Pt4Ni3 in R3, spins ferromagnetic; HSE06 hybrid DFT; computed band gap 0.00 eV
SiGe in Pmma; Tersoff (force field); energy relative to the P4322 order -0.167 meV/atom
Co2Cu in I4/mcm; GGA-PBEsol; lattice constant a 5.512 Å; lattice constant c 4.476 Å; density 8.861 g/cm³; mean distance to the nearest neighbour 2.221 Å
TiNb5NiPt in Pmm2, +0.75% biaxial strain in the (100) plane; HISS+SOC; computed band gap 0.00 eV
Ba6Re2N6O in R-3; GGA-PBEsol (remark: doubtful); density of states within about 0.4 eV of the Fermi level 0.495 states/eV per atom
BaSrNiVO6 in F-43m; HSE06 hybrid DFT; density of states within about 0.2 eV of the Fermi level 0.093 states/eV per atom; spin polarisation near the Fermi level 100 %; largest spin moment on one atom 1.270 μB
MgBi2O4 in C2/m; HSE06 hybrid DFT; shortest distance from O to its first shell of neighbours 2.033 Å; longest distance from O to its first shell of neighbours 2.334 Å
GeZr$_{3}$SnO$_{10}$ in R3m; MACE-MPA-0 (machine-learned potential); lowest optical phonon at the zone centre (negative if imaginary) -147.9 cm⁻¹
RbMgCuTe2 in I-4m2; GGA-PBEsol; mean electron mass 0.16 m_e
CoFeBi2O8 in Cmmm, at 3 GPa; HSE06 hybrid DFT; computed band gap 0.00 eV
Au$_{2}$Se in Pn$\bar{3}$m; PET-OMAD-S (machine-learned potential); volume 27.7 Å³/atom
triclinic rubrene (C$_{42}$H$_{28}$); rVV10 (remark: doubtful: the cell isn't fully relaxed); mean electron mass 4.62 m_e
Al$_{3}$PAs$_{2}$ in P$\bar{3}$m1; vdW-DF; volume 19.0 Å³/atom
GaIn$_{2}$BiTe$_{6}$ in Cm; rev-vdW-DF2; computed band gap 0.30 eV
RuLaGe$_{2}$ in P2$_{1}$/m; GGA-PBEsol; volume 20.2 Å³/atom
HfAgBaNaS$_{4}$ in P$\bar{4}$2c; MS1; median energy of the optical transitions 6.065 eV
GaInK$_{2}$Te$_{4}$ in I$\bar{4}$, I-4 order with 100% unlike pairs; GGA-PBEsol; volume 37.0 Å³/atom
Ni$_{4}$La$_{2}$Sb$_{2}$CN in C2/m, -1.5% uniaxial strain along [010]; GGA-PBEsol; volume 16.1 Å³/atom
Ni$_{3}$P$_{2}$ in P$\bar{4}$m2, +3% uniaxial strain along [100]; r2SCAN meta-GGA; lattice constant c 5.764 Å; density 6.530 g/cm³; mean distance to the nearest neighbour 2.192 Å; shortest distance from P to its first shell of neighbours 2.180 Å; longest distance from P to its first shell of neighbours 2.377 Å; mean transverse strain -1.210 %
HfTi2Cu4Si4 in Imm2; r2SCAN meta-GGA; volume 13.9 Å³/atom
Ba2CdSe2F2 in P-4m2; GGA-PBEsol; mean electron mass 0.29 m_e
Sn$_{2}$GeSeTe$_{2}$ in P3m1, -3% biaxial strain in the (0001) plane; GGA-PBEsol; computed band gap 0.00 eV
MoTi$_{2}$Ge$_{2}$Si$_{4}$ in C222; r2SCAN meta-GGA; density of states within about 0.2 eV of the Fermi level 0.283 states/eV per atom
C$_{6}$H$_{8}$N$_{2}$O$_{2}$ in P2$_{1}$/c, at 8 GPa; r²SCAN+D3(BJ); hole mass (harmonic mean over directions) 1.733 m_e
CoGaF$_{6}$ in R$\bar{3}$, on the lattice of CrCoF6; r2SCAN meta-GGA; net moment 0.50 μB/atom
CO$_{2}$ (carbon dioxide) in P4$_{2}$/mnm; SCAN; computed smallest direct gap 7.510 eV
Pd$_{3}$Ti in I4/mmm, on the lattice of VPd3; GGA-PBEsol; mean distance to the nearest neighbour 2.697 Å; mean distance from the Ti site to its 12 nearest neighbours 2.706 Å
Pb$_{4}$MnNi$_{3}$La$_{2}$ in P$\bar{4}$m2; AM05 (remark: not the ground state); net moment 0.38 μB/atom
C$_{12}$H$_{14}$N$_{2}$O$_{2}$S$_{4}$ in P2$_{1}$/c; rVV10; energy of formation -0.22 eV/atom
NbAs$_{2}$ (niobium diarsenide) in Pa$\bar{3}$; GGA-PBEsol; energy of formation 0.18 eV/atom
CoHfGe in Pnma, +4.5% biaxial strain in the (010) plane; r2SCAN meta-GGA; volume 15.6 Å³/atom
TaCa$_{2}$O$_{3}$ in Immm; GGA-PBEsol; volume 12.0 Å³/atom